According to r2SCAN, orthorhombic YFeC in Imma, orthorhombic has a distance between the nearest iron and carbon atoms of 1.90 Å and a distance between the nearest yttrium and carbon atoms of 2.47 Å.
At the r2SCAN level, NpSi3 in Pm-3m shows a distance between the nearest neptunium and silicon atoms of 2.84 Å.